Calculated properties

* Zr12AlGaO2 (R-3): DFT (PBEsol) near-Fermi-level density of states (DOS, window half-width ≈ 0.4 eV) 0.917 states/eV per atom, excess enthalpy over a mechanical mixture of R-3 Zr6AlO and R-3 Zr6GaO 0.221 meV atom⁻¹
* B2 AlPd (Pm-3m), Sb_Pd, 1-in-16 replacement: MS-PBEl near-Fermi-level density of states (DOS, window half-width ≈ 0.4 eV) 0.283 states/eV per atom